First-principles data

We ran WC on ReWCr10 (space group C2/m) (remark: doubtful: the run may have ended in a false, metastable or unconverged electronic or spin state) and found that its magnetic moment is 0.0 μB per atom.
We ran optB88-vdW on La<sub>2</sub>CoNiO<sub>6</sub> (space group R-3) (+3.6% [11-20]/[1-100] shear strain) and found that its magnetic moment is 0.2 μB per atom.
When Fe<sub>4</sub>PtNi (space group Cmmm) is calculated with MVS, the magnetic moment is 2.1 μB per atom.
We ran HSE06 on CrCu<sub>3</sub>Te<sub>4</sub> (space group P-43m) and found that its magnetic moment is 0.2 μB per atom.
We ran LDA (VWN) on CuPdNi<sub>2</sub> (space group P2/m) and found that its magnetic moment is 0.3 μB per atom.
We ran PBEsol on V<sub>4</sub>TiO<sub>8</sub> (space group C2/m) (in the unit cell of Al<sub>4</sub>TiO<sub>8</sub>) and found that its magnetic moment is 0.6 μB per atom.
When VFeB<sub>2</sub> (space group Amm2) (at 10 GPa) is calculated with r2SCAN, the magnetic moment is 0.5 μB per atom.
We ran r2SCAN on FeO (space group Cmcm) and found that its magnetic moment is 0.0 μB per atom.